formula & theory & remark & result \\
\hline
dissociation of adsorbed cyclo[C(C(C)(CH$_2$))CCC(CH$_3$)(O)CHCH] into cyclo[C(C(C)(CH))CCC(CH$_3$)(O)CHCH]* and H* on Ru(10-11) & harmonic transition-state theory on rev-vdW-DF2 & this method missed its lab check on barriers & log10 of the forward rate constant in s⁻¹ at 200 °C 6.7; log10 of the forward rate constant in s⁻¹ at 300 °C 7.8; log10 of the forward rate constant in s⁻¹ at 400 °C 8.7; log10 of the backward rate constant in site⁻¹ s⁻¹ at 300 °C and unit coverages 7.5 \\
Al(CH$_3$)$_2$I(ads) → Al(CH$_3$)$_2$(ads) + I(ads) on the Mo(111) surface & harmonic transition-state theory on optB88-vdW//rev-vdW-DF2 & the same calculation in rev-vdW-DF2 missed its lab check on barriers & log10 of the forward rate constant in s⁻¹ at 200 °C 11.5; log10 of the forward rate constant in s⁻¹ at 300 °C 11.6; log10 of the forward rate constant in s⁻¹ at 400 °C 11.7; log10 of the backward rate constant in site⁻¹ s⁻¹ at 300 °C and unit coverages 7.4; reactive sticking coefficient at 300 °C (log10) 0.0 \\